Crystal, Space group, Case, Functional, Remark, Result, lab value
Ga₄As₃Bi, "Pmm2, No. 25", -0.75% biaxial strain in the (001) plane, LAK, -, average DOS within approximately ±0.2 eV of the Fermi level 0.005 states/eV per atom, -
Pb₂TiNbO₆, "P4/mmm, No. 123", -, WC, -, average DOS within approximately ±0.2 eV of the Fermi level 0.239 states/eV per atom, -
PtCuAl₄, "P4/mmm, No. 123", -, LDA, -, average DOS within approximately ±0.2 eV of the Fermi level 0.363 states/eV per atom, -
NbMoS3Se, -, sheet, LDA, -, average DOS within approximately ±0.2 eV of the Fermi level 0.474 states/eV per atom, -
NiSi2, Fm-3m, +1.2% uniaxial strain along [001], r2SCAN, -, average DOS within approximately ±0.2 eV of the Fermi level 0.273 states/eV per atom; Fermi velocity averaged over the Fermi surface 7.208 10⁵ m/s, -
InNiSb₂, "P4̄m2, No. 115", -, PBEsol, -, average DOS within approximately ±0.2 eV of the Fermi level 0.451 states/eV per atom; Fermi velocity averaged over the Fermi surface 5.189 10⁵ m/s; Voigt–Reuss–Hill shear modulus 7.39 GPa; polycrystalline Young's modulus (Hill) 21.21 GPa; single-crystal elastic constant C11 101.5 GPa; single-crystal elastic constant C12 58.77 GPa, -
RuNi₃, "Pmmn, No. 59", +3.38% shear strain between [001] and [100], LDA, -, average DOS within approximately ±0.2 eV of the Fermi level 1.751 states/eV per atom; elastic strain energy 2.869 meV per atom; shear stress 2.454 GPa, -
Pd₃Ni₃Cd₂N₂, "P4mm, No. 99", -, r2SCAN, -, average DOS within approximately ±0.2 eV of the Fermi level 0.560 states/eV per atom, -
MnZn, Pm-3m, -, PBE, -, average DOS within approximately ±0.2 eV of the Fermi level 0.744 states/eV per atom; spin polarisation of the electronic states near the Fermi level -43.16 %; single-crystal elastic constant C11 60.21 GPa; single-crystal elastic constant C12 60.52 GPa; single-crystal elastic constant C44 92.74 GPa; highest spin magnetic moment among all atomic sites 3.558 μ_B, "Mn0.50Zn0.50 (alloy, β1, CsCl type, Pm-3m): ordered moment = 3.4 μB (for Mn, canted, total Mn moment, neutron diffraction)"
In₂B₂N₃P, "P6̄m2, No. 187", -, rev-vdW-DF2, doubtful, average DOS within approximately ±0.2 eV of the Fermi level 0.370 states/eV per atom, -
Cd3B2Sn3C2, P-6m2, -, LDA, -, average DOS within approximately ±0.2 eV of the Fermi level 0.258 states/eV per atom, -
Ca2FeO3Cl, -, "sheet, +2% biaxial strain in its plane", PBEsol, doubtful, average DOS within approximately ±0.2 eV of the Fermi level 0.255 states/eV per atom; spin polarisation of the electronic states near the Fermi level -65.06 %, -
HgCdSeTe, "Amm2, No. 38", -, rSCAN, -, average DOS within approximately ±0.2 eV of the Fermi level 0.191 states/eV per atom; Fermi velocity averaged over the Fermi surface 7.849 10⁵ m/s, -
AlBP₂, "P3̄m1, No. 164", -, rSCAN, -, average DOS within approximately ±0.2 eV of the Fermi level 0.300 states/eV per atom, -
L11 NiCu, R-3m, -, PBEsol, doubtful, average DOS within approximately ±0.2 eV of the Fermi level 0.846 states/eV per atom; spin polarisation of the electronic states near the Fermi level -25.72 %, -
Cd2SeTe, R-3m, -1.2% uniaxial strain along [0001], WC, -, average DOS within approximately ±0.2 eV of the Fermi level 0.341 states/eV per atom; Fermi velocity averaged over the Fermi surface 4.499 10⁵ m/s, -
PdNiGe, "P4/nmm, No. 129", "+3% biaxial strain in the (001) plane, other dimensions held", PBEsol, -, "average DOS within approximately ±0.2 eV of the Fermi level 0.184 states/eV per atom; elastic strain energy 26.45 meV per atom; average in-plane normal stress (+ tensile, − compressive) 10.00 GPa", -
HfTaSi2, R-3m, +1% uniaxial strain along [11-20], LDA (VWN), -, average DOS within approximately ±0.2 eV of the Fermi level 0.552 states/eV per atom; Fermi velocity averaged over the Fermi surface 4.668 10⁵ m/s, -
IrCu₆Al, "R3̄m, No. 166", -1% biaxial strain in the (0001) plane, LDA, -, "average DOS within approximately ±0.2 eV of the Fermi level 0.494 states/eV per atom; elastic strain energy 2.822 meV per atom; average in-plane normal stress (+ tensile, − compressive) -3.659 GPa", -
ZrMoN2, R-3m, -, PBE, -, average DOS within approximately ±0.2 eV of the Fermi level 0.533 states/eV per atom; Fermi velocity averaged over the Fermi surface 4.810 10⁵ m/s, -
CuSn₄, "Ccce, No. 68", "+2% biaxial strain in the (001) plane, other dimensions held", PBE, doubtful, average DOS within approximately ±0.2 eV of the Fermi level 0.446 states/eV per atom, -
Cr₃NiBi₄, "P3̄m1, No. 164", -, r2SCAN, -, average DOS within approximately ±0.2 eV of the Fermi level 0.434 states/eV per atom; spin polarisation of the electronic states near the Fermi level 57.57 %; highest spin magnetic moment among all atomic sites 3.703 μ_B, -
LuIn₂Ga, "P4/mmm, No. 123", +1.6% uniaxial strain along [100], r2SCAN, -, average DOS within approximately ±0.2 eV of the Fermi level 0.377 states/eV per atom; Fermi velocity averaged over the Fermi surface 7.738 10⁵ m/s, -
Hf₃Zr₂N₅, "Immm, No. 71", "+2% biaxial strain in the (100) plane, other dimensions held", r2SCAN, -, "average DOS within approximately ±0.2 eV of the Fermi level 0.307 states/eV per atom; elastic strain energy 17.69 meV per atom; average in-plane normal stress (+ tensile, − compressive) 11.96 GPa", -